1. orthorhombic CuCrZrS$_4$ [Imma, #74], (011)-oriented surface, terminated by half a layer of Cr, with Cu beneath, from the bulk band edges: r2SCAN ionization potential (IP) 4.9 eV
2. monoclinic Ba$_2$TiS$_4$ [P2$_1$/m, #11], $\mathrm{V_{Ti}}$ defect: r2SCAN+rVV10 with HSE06 band edges E(0/2+) - E$_{VBM}$ 1.29 eV, E$_{CBM}$ - E(0/2+) 2.01 eV, E(2−/0) - E$_{VBM}$ 1.92 eV, E$_{CBM}$ - E(2−/0) 1.38 eV, E(4−/2−) - E$_{VBM}$ 3.08 eV, E$_{CBM}$ - E(4−/2−) 0.23 eV
3. tetragonal Ca$_2$MnO$_4$ [I4/mmm, #139], (101)-oriented surface, terminated by half a layer of O, with Ca beneath: r2SCAN+U energy of occupied surface states above the valence band maximum 0.48 eV, average surface stress (f$_{xx}$ + f$_{yy}$)/2 (positive in tension) -0.2 N/m
4. cubic Au$_3$NbTe$_4$ [P$\bar{4}$3m, #215], $\mathrm{V_{Te}}$ defect: r2SCAN+rVV10 with HSE06 band edges E(−/0) - E$_{VBM}$ 0.92 eV, E$_{CBM}$ - E(−/0) 0.66 eV, E(2−/−) - E$_{VBM}$ 1.24 eV, E$_{CBM}$ - E(2−/−) 0.33 eV